DFT results

| Compound | Space group | Method | Result | lab value |
|---|---|---|---|---|
| monoclinic gallium(III) telluride | Cc, monoclinic | r2SCAN+rVV10 | density 5.56 g/cm³; energy above competing phases -4 meV/atom; cohesive energy 3.10 eV/atom | Ga2Te3 (F-43m): cohesive energy 3.04 eV per atom (heats of formation); Ga2Te3 (sphalerite, F-43m): density 5.75 g/cm³ |
| tetragonal CeCu2Si2 | I4/mmm, tetragonal | DFT-r2SCAN | density 6.55 g/cm³; energy above competing phases -73 meV/atom; cohesive energy 4.83 eV/atom; states at Fermi level 0.42 per eV per atom | - |
| Mn2Ni | I4/mmm | DFT-r2SCAN | density 7.13 g/cm³; energy above competing phases 4 meV/atom; cohesive energy 3.90 eV/atom; states at Fermi level 0.72 per eV per atom | - |
| orthorhombic As3Cs2 | Fmmm, orthorhombic | DFT-r2SCAN | density 4.02 g/cm³; energy above competing phases -39 meV/atom; cohesive energy 2.59 eV/atom | - |
| triclinic AsS4Y | P-1, triclinic | r2SCAN+rVV10 | density 3.30 g/cm³; energy above competing phases 67 meV/atom; cohesive energy 4.31 eV/atom | - |
| monoclinic ordered Ga0.25Al0.75N | Pm, monoclinic | DFT-r2SCAN | density 4.03 g/cm³; energy above competing phases 4 meV/atom; cohesive energy 5.48 eV/atom | - |
| LiSrSb | Pnma | r2SCAN+rVV10 | density 4.41 g/cm³; energy above competing phases -86 meV/atom; cohesive energy 3.26 eV/atom | - |
| orthorhombic Fe2GeKN | Cmcm, orthorhombic | DFT-r2SCAN | density 4.93 g/cm³; energy above competing phases 226 meV/atom; cohesive energy 3.73 eV/atom; states at Fermi level 0.46 per eV per atom | - |
| hexagonal antiperovskite Ba3NSb | P6_3/mmc, hexagonal | r2SCAN+rVV10 | density 5.59 g/cm³; energy above competing phases -138 meV/atom; cohesive energy 3.99 eV/atom | - |
| orthorhombic FeMn5 | Cmmm, orthorhombic | DFT-r2SCAN | density 6.77 g/cm³; energy above competing phases 35 meV/atom; cohesive energy 3.43 eV/atom; states at Fermi level 0.50 per eV per atom | - |
| trigonal CaP2Zn2 | P-3m1, trigonal | LAK | density 3.95 g/cm³; energy above competing phases -109 meV/atom | - |
| triclinic CaFe2NaO12Si4 | P1, triclinic | r2SCAN+U | density 3.61 g/cm³; energy above competing phases 1 meV/atom | - |
| tetragonal FeNdSi3 | I4mm, tetragonal | r2SCAN+rVV10 | density 5.79 g/cm³; energy above competing phases 54 meV/atom; states at Fermi level 0.38 per eV per atom | - |
| tetragonal GaNi2Pt | P4/mmm, tetragonal | DFT-r2SCAN | density 12.70 g/cm³; energy above competing phases -16 meV/atom; cohesive energy 4.85 eV/atom; states at Fermi level 0.46 per eV per atom | - |
| orthorhombic Mg3MnO4 | Cmmm, orthorhombic | r2SCAN+U | density 4.08 g/cm³; energy above competing phases 21 meV/atom | - |
| monoclinic Co6Fe | C2/m, monoclinic | DFT-r2SCAN | density 8.76 g/cm³; energy above competing phases 6 meV/atom; cohesive energy 4.77 eV/atom; states at Fermi level 0.86 per eV per atom | - |